DFT results

chalcopyrite copper indium selenide, point defect Au_Cu, 1 out of 8 | revM06 | calculated largest energy gap near the Fermi level: 2.208 eV | calculated energy gap between occupied and unoccupied states: 2.208 eV; vs observed: undoped CuInSe2 (chalcopyrite, I-42d): band gap = 1.04 eV (300 K)
Hf2ZrZnP (space group Cmc21, No. 36) | PBEsol | formation enthalpy: -0.6 eV atom⁻¹
TlCdAsBr6 (11-20) surface (space group P312, No. 149), 6.9 Å slab | r²SCAN+SOC (remark: doubtful: it includes the strain energy of another functional's geometry) | surface energy per unit area: 0.1 J m⁻²
Zr6GeBi2 (space group P-62m, No. 189) | r²SCAN+SOC | mean density of states in a window of roughly ±0.2 eV centred on EF: 0.440 states/eV per atom